Simulation summary

When an Os(Zr) center in m-ZrO2 (charge -3, spin 1/2, about C1 symmetry, nucleus: O with 1 Os at 1.97 Å and 2 Zr at 2.00 to 2.12 Å, 1.97 Å from the atom with the most spin) is calculated with DFT-HSE06 (remark: this charge is never the stable one), the net p spin on the atom (in its PAW sphere) is 0.039 electrons. When the reaction CH2CHCH2* + O* → CH2CHCH* + OH* on Rh(100) is calculated with harmonic transition-state theory on r2SCAN+rVV10//rev-vdW-DF2 (remark: the same calculation in rev-vdW-DF2 missed its lab check on barriers), the log10 of the forward rate constant in s⁻¹ (200 °C, per site at unit coverages) is 2.3, the log10 of the forward rate constant in s⁻¹ (300 °C, per site at unit coverages) is 4.0, the log10 of the forward rate constant in s⁻¹ (400 °C, per site at unit coverages) is 5.2 and the log10 of the backward rate constant in s⁻¹ (300 °C, per site at unit coverages) is 3.0. We ran B3LYP-D4/C-PCM on the fourth transition state in the aqueous cleavage of the Si-Si bond of SiH3-SiH3 (a cluster model of silicon) by F⁻ (6 further explicit waters, etchant at 1 mol/L, associative path; at this point: H transfer) and found that its Si-Si distance (bond to the leaving group) is 4.345 Å and its magnitude of the imaginary frequency is 932 cm-1. We ran r2SCAN on HSE06 geometries on a Cu(Ge) center in rutile GeO2 (charge 0, spin 3/2, about Cs symmetry, nucleus: O with 2 Ge at 1.82 to 1.87 Å and 1 Cu at 1.94 Å, 1.94 Å from the atom with the most spin) (remark: in a test radical the isotropic part was over 25% off the all-electron value) and found that its isotropic ¹⁷O hyperfine coupling a is -23.5 MHz and its axial ¹⁷O hyperfine coupling b (A∥ = a + 2b) is -7.18 MHz. When a C(O) center in HfO2 [Pca21] (O site surrounded by 4 Hf atoms averaging 2.18 Å away, m_tot(q = -1) = 1 μB, m_tot(q = -2) = 0 μB) is calculated with DFT-r2SCAN (remark: from an extrapolated curve; such barriers missed their lab check, and real ones can be far lower), the classical capture barrier from the configuration-coordinate curves (hole capture at charge -2) is 0.56 eV. When a recoiling N atom in GaN [P63mc] (hexagonal wurtzite lattice, struck atom bound to 4 gallium atoms, cell of 192 atoms at 0 K, knocked towards one of them at roughly 3° to the bond line, 3° from heading straight for a bonded atom and 71° from the hexagonal axis, initial line of flight missing the gallium atom 1.9 Å ahead by 0.1 Å, a single recoil of 29.7 eV) is calculated with DFT-r2SCAN (remark: not checked against measurements), the potential energy over the perfect crystal's (at the trajectory's highest frame) is 25.36 eV. We ran r2SCAN-D4/SMD//B3LYP-D4 on the aqueous cleavage of the Si-O bond of SiF-O at a corner of the prism Si6O9, on the edge between its two triangles, whose other corners bear H (a cluster model of SiO2) by HF with H3O⁺ (3 further explicit waters, etchant at 1 mol/L, its parts already together, associative path) (remark: this method missed its lab check) and found that its Gibbs energy of the reactant complex relative to the separated reactants (25 °C) is 37.1 kJ/mol, its Gibbs energy of the first transition state relative to the separated reactants (Si-F forms and H transfer, 25 °C) is 55.2 kJ/mol, its Gibbs energy of the intermediate relative to the separated reactants (adduct, 25 °C) is 46.4 kJ/mol, its Gibbs energy of the second transition state relative to the separated reactants (Si-O breaks and H transfer, 25 °C) is 66.3 kJ/mol and its Gibbs energy of the product complex relative to the separated reactants (25 °C) is 19.6 kJ/mol. We ran dielectric-dependent r2SCAN hybrid on r2SCAN geometries on interstitial H at the Lomer edge dislocation in C [Fd-3m] (Burgers vector 1/2⟨110⟩, line along ⟨110⟩, glide plane (001), core structure: 5/7 ring, one defect per 10.1 Å of line) (remark: the same calculation in r2SCAN missed its lab check in Si; the crystal between the cell's cores is strongly sheared) and found that its binding energy to the dislocation (positive if they attract, charge 0) is 4.08 eV.